First-principles data

At the r²SCAN+rVV10 level, PtNi2Te3Se3 [R3] shows a formation energy of -0.33 eV per atom.
At the LDA level, Pb₃S₄Se₂Sn₃ [P3m1, No. 156] (remark: doubtful: it includes the strain energy of another functional's geometry) shows a formation energy of -0.52 eV per atom.
According to r²SCAN-L, Ni₆Pd [R3̄m, No. 166] (remark: doubtful: it includes the strain energy of another functional's geometry) has a formation energy of 0.06 eV per atom.
According to GGA-PBEsol, BiNaSe₈W₂ [C2/m, No. 12] has a formation energy of -0.25 eV per atom.
At the GGA-PBEsol level, O₁₁Sb₂SrTa₂ [Cm, No. 8] shows a formation energy of -2.21 eV per atom.
According to GGA-PBEsol, Br₅Cu₃K₂ [C2/m, No. 12] has a formation energy of -0.90 eV per atom.
At the MACE-MPA-0+D3(BJ) (machine-learned potential) level, C₁₂H₁₀Br₂CdN₂O₄ [P1̄, No. 2] (remark: doubtful: it relaxed to a cell whose proportions differ from the given one's by over 8%) shows a formation energy of -0.49 eV per atom.
At the r²SCAN+D3(BJ) level, Al₂S₄Te [C2/m, No. 12] shows a formation energy of -0.90 eV per atom.